| formula | symmetry | system | method | remark | defect formation enthalpy ΔHf [eV] |
|---|---|---|---|---|---|
| ThS₂ | Fm3̄m, no. 225 | V_Th×, S-rich environment, 48 atoms per supercell | LDA | doubtful: it includes the strain energy of another functional's geometry | 4.9 |